Simulation summary

Sc$_8$Au$_6$InSn in C2/m, no. 12; LDA; calculated band gap: 0.00 eV
Mg2Cd2Se3Te in R3m, (11-20) surface, 10.8 Å film; HSE; electron affinity: 3.64 eV
CaNiSi$_2$, (11$\bar{2}$0) slab, approximately 8 Å thick, indexed in the ordered unit cell, with Sr on the outermost Ca sites; GGA-PBEsol; work function: 3.42 eV
Sn$_2$PtSe$_6$ in P$\bar{3}$1m, no. 162, neutral Pt$_{Sn}$, 27-site supercell; HSE; calculated widest gap near the Fermi level: 1.433 eV; calculated gap between filled and empty levels: 1.433 eV
RbFeS$_2$O$_8$ in P$\bar{3}$, no. 147, Cl$_{O}$ (4-fold site), 1 in every 24 substituted; r²SCAN (remark: not the ground state); lattice constant a: 4.956 Å; lattice constant c: 8.427 Å; mean distance from the doped site to its nearest neighbour: 2.073 Å; change in volume per atom: 4.822 %
Ru3Ir3Co in R3m, (11-20) surface, 6.7 Å film; r²SCAN (remark: doubtful); net moment: 0.31 μB per atom
InBi in P4/nmm, Te substituting for In, 1 in 16; r²SCAN; lattice constant a: 4.905 Å; lattice constant c: 5.323 Å; mean distance from the doped site to its 12 nearest neighbours: 3.655 Å; change in volume per atom: 1.806 %
TiTaCN in R3m, (11-20) surface, 4.6 Å film; r²SCAN; work function: 3.83 eV
Gd$_2$SnS$_5$ in Pbam, no. 55, Ca$_{Gd}$, 1 in every 8 substituted; GGA-PBEsol; substitution energy: 1.47 eV
YBiSe in P4/nmm, (100) surface, 10.6 Å film; rev-vdW-DF2 (remark: doubtful: it includes the strain energy of another functional's geometry); surface energy: 0.63 J/m²
BaNiRuGe$_2$ in I$\bar{4}$m2, no. 119, neutral Ge$_{Ni}$, 25-site supercell; r²SCAN; mean outward shift of the defect site's first shell of neighbours: 0.182 Å; largest shift of a host atom: 0.183 Å
ordered TiTa$_{0.5}$Nb$_{1.5}$ in P$\bar{1}$, no. 2, (010) facet, film thickness 10.7 Å; vdW-DF-cx; density of states within about 0.2 eV of the Fermi level: 1.446 states/eV per atom